zinc-blende gallium arsenide, Te on the As site paired with H in an interstitial position, in its lowest form at each charge by DD-r2SCAN (remark: the pair may not be bound) -> transition level (0/2+) above Ev 0.30 eV, pressure coefficient of ε(+2/0) − EV -38 meV/GPa, pressure coefficient of the energy separation from the (+2/0) level up to the CBM 151 meV/GPa
TiC (Fm-3m), Pd on C's site, rich limits set by the pure elements or spontaneous vacancies, ignoring other compounds by DFT (r2SCAN) (remark: not checked against measurements) -> dissolution energy of Pd from bulk Pd (Ti-rich) 3.67 eV, dissolution energy of Pd from bulk Pd (C-rich) 4.47 eV
interstitial O at the Σ5 (310)[001] symmetric tilt grain boundary in bcc Mo, one O atom per 0.31 nm² of boundary, pulled along its normal at 0 K with the lateral lattice held, 52-site bicrystal 5.2 Å across at its narrowest with boundaries 13 Å apart, strain counted from the clean bicrystal's length, tension positive by DFT (PBEsol) -> stress along the loading direction at 0% strain -3.4 GPa, stress along the loading direction at 3% strain 9.0 GPa, stress along the loading direction at 6% strain 16.5 GPa
clean (110) face of InSb, neutral Ga atom on In's site, 1.80 nm² cell by r2SCAN+rVV10 -> QTAIM charge of the Ga atom in the top atomic layer 0.33 e, Bader charge of Ga in the first subsurface layer 0.37 e, net Bader charge on the Ga atom in the third atomic layer 0.39 e, net Bader charge on the Ga atom, fourth atomic layer 0.40 e, q(Ga) from Bader partitioning, layer 6 0.41 e
monoclinic HfO2 (P21/c), Nb on Hf's site next to S on O's site, charge +1, on the O site with 3 Hf at 2.04 to 2.14 Å, atom: Nb with 6 O at 1.93 to 2.25 Å and 1 S at 2.32 Å, part of the defect by DFT (r2SCAN) -> QTAIM atomic charge of Nb in the ground state 2.67 e
As DB (backed by 2 Ga + 1 In) near the Al₂O₃/In₀.₅Ga₀.₅As(110) interface, 1.0 Å into the In0.5Ga0.5As from interface 1, the upper (110) face of In0.5Ga0.5As against Al2O3, total charge 0, reaction: As• + H2O → As-OH + H by LC-ωPBE (remark: one path at one site in one model; the released atom ends up bonded, not free; an end point may not be fully relaxed; the climb out of an intermediate well exceeds this barrier; more than one step, with one saddle converged; not checked against measurements) -> backward barrier 0.66 eV
amorphous indium-gallium oxide (1:1 In:Ga), Ga atom (bonded to 6 O; 2.74 Å from the defect) at interstitial H (charge -1; as a hydroxyl; nearest metals Ga at 2.3 Å, In at 2.6 Å, In at 2.7 Å, Ga at 2.7 Å and Ga at 2.7 Å) by DFT (r2SCAN) (remark: such values missed their lab check; a learned potential made the glass; metals trap two of the electrons, and in HSE06 such forms are almost never as stable as charge +1; includes a lasting rearrangement of the glass) -> ⁷¹Ga NMR quadrupolar coupling parameter C_Q -18.9 MHz, EFG tensor asymmetry 0.43
amorphous In-Ga-Zn oxide (In:Ga:Zn = 1:2:1), Ga atom (bonded to 5 O; 2.38 Å from the defect) at interstitial H (charge +1; as a hydroxyl; nearest metals Ga at 2.4 Å, Zn at 2.6 Å, Ga at 2.7 Å, Ga at 3.3 Å and In at 3.4 Å) by DFT (r2SCAN) (remark: such values missed their lab check; a learned potential made the glass) -> ⁷¹Ga NMR quadrupolar coupling parameter C_Q -11.7 MHz, EFG tensor asymmetry 0.56
rutile tin dioxide (P4₂/mnm), F on the O site paired with N on the O site, charge +1, spin 1/2, about C2v symmetry, nucleus: Sn with 4 O at 2.01 to 2.05 Å, 1 N at 2.09 Å and 1 F at 2.24 Å, 2.09 Å from the atom with the most spin, mean of 2 alike by r2SCAN on HSE06 geometries (remark: the isotropic part lacks core polarization) -> isotropic component of the tin-119 hyperfine tensor 455 MHz, anisotropic ¹¹⁹Sn hyperfine coupling constant b (A∥ = a + 2b) 10.9 MHz
HZO (Pc), C on the O site paired with C on the O site, polar orthorhombic phase, Hf and Zr in alternate (001) planes, charge +1, spin 1/2, on the O site with 2 Hf and 2 Zr at a mean 2.19 Å and the O site with 2 Hf and 2 Zr at a mean 2.19 Å, about C1 symmetry, nucleus: Zr with 6 O at 1.97 to 2.43 Å and 2 C at 2.28 to 2.32 Å, 2.28 Å from the atom with the most spin by hybrid DFT (HSE06) (remark: not checked against measurements; this charge is never the stable one) -> e²qQ/h (⁹¹Zr) 70.2 MHz, asymmetry parameter of the electric-field-gradient (EFG) tensor 0.29
a-SiO₂ at a surface coverage of 4.1 OH/nm², reaction O-H* + Si3H8 → O-SiH2(SiH3)* + SiH4 (first ligand exchange), 1.45 nm² cell by r2SCAN+rVV10 (remark: not checked against measurements; one patch of a glass that a learned potential made) -> E(pre-reaction complex) − E(surface) − E(gas-phase reactant) -0.67 eV, overall reaction energy ΔE (isolated reactants → isolated products) -1.08 eV, E(adsorbed products before desorption) − E(separated reactants) -1.25 eV, desorption energy of the gaseous byproduct 0.17 eV
a Ge dangling bond (backed by two Si and one Ge) with added NH2 near the interface of SiO2 on relaxed Si0.25Ge0.75(001), 1.4 Å into the Si0.25Ge0.75 from interface 1 by hybrid DFT (HSE06) (remark: one site in one model; the site was built around H, so may be tight; a lower structure may be missing; the passivant also bonds to other atoms; its depth differs with its charge; not checked against measurements) -> passivation reaction energy (negative if exothermic) exchanging atoms with N₂ molecules and H₂ molecules at a Fermi level at mid-gap of Si₀.₂₅Ge₀.₇₅ -1.22 eV, passivation energy using NH₃, liberating 1/2 H₂, negative when exothermic, with EF at gap centre of Si₀.₂₅Ge₀.₇₅ -0.10 eV